Calculations on ScIn3Ga2N6 (Cm, #8) with GGA-PBE (remark: doubtful: it includes the strain energy of another functional's geometry) yield a formation energy per atom of -0.33 eV per atom.
Calculations on In5GaP6 (Cm, #8) with r²SCAN (remark: doubtful: it includes the strain energy of another functional's geometry) yield a formation energy per atom of -0.39 eV per atom.
Calculations on hcp Cu (P6_3/mmc, #194) with MACE-MPA-0 (machine-learned potential) (remark: without LO-TO splitting) yield a highest-frequency Γ mode without LO–TO splitting of 236 1/cm.
Calculations on spinel ZnSc2O4 (-1% biaxial strain in the (001) plane) with rigid-ion Morse (force field) yield a volume of 11.7 Å^3/atom.
With PBE+D3(BJ), we obtain for AlB5N6 (Amm2) a longest N bond length in the first coordination shell of 1.537 Å.
Calculations on LiAgS2 (Pnnm, #58) (-0.75% uniaxial strain along [001]) with GGA-PBEsol yield a longest Ag bond length in the first coordination shell of 2.386 Å and a mean transverse strain ε_trans of 0.313 %.
Calculations on La2Si2O7 (P2_1/m, #11) (+1.5% biaxial strain in the (001) plane) with GGA-PBEsol yield a static relative permittivity of 11.6.
Calculations on BiS2 (P-3m1, #164) with PBE+D3(BJ) (remark: doubtful: it relaxed to a cell whose proportions differ from the given one's by over 8%) yield a volume of 22.8 Å^3/atom.
With GGA-PBE, we obtain for SiO2 (Pna21) a bulk modulus B of 19 GPa. In the lab, SiO2 (amorphous) shows a bulk modulus of 36 GPa (293 K, vitreous silica aged at 1000 C).
Calculations on YSc2AlN4 (Cm, #8) (+1.5% biaxial strain in the (100) plane, other dimensions held) with PET-OMAD-S (machine-learned potential) yield a strain energy of 6.927 meV atom⁻¹ and an average of the two in-plane principal stresses (tension taken as positive) of 6.381 GPa.
Calculations on InPS4 (I-4, #82) (+2% biaxial strain in the (001) plane, other dimensions held) with GGA-PBE yield a lowest optical-branch frequency at the BZ center (negative for an imaginary mode) of 73.19 1/cm, a mean clamped-ion dielectric constant of 5.183, a zero-frequency electronic refractive index (directional average) of 2.276 and a Δn (n_e − n_o) of 0.080. Experiment gives unstrained InPS4 (I-4) a refractive index of 2.3495 (at 643.8 nm, in the basal plane).
With GGA-PBE, we obtain for YGaN2 (R-3m) (remark: doubtful: it includes the strain energy of another functional's geometry) a formation energy per atom of -0.76 eV per atom.
Calculations on a 2D form of ordered W0.5Mo0.5Se2 with GLLB-SC yield a m_h* (harmonic average over directions) of 0.501 m₀.
Calculations on W2Nb2S3Se5 (Pm) with GGA-PBE (remark: doubtful: it includes the strain energy of another functional's geometry) yield a formation energy per atom of -0.79 eV per atom.
With GGA-PBE, we obtain for In4Sn (C2/m, #12) (-1.5% biaxial strain in the (001) plane) (remark: doubtful) a strain energy of 4.012 meV atom⁻¹.
With GGA-PBE, we obtain for Pt3Zn3SnSb (Pmm2) a density of states within about 0.2 eV of the Fermi energy of 0.299 states/eV per atom.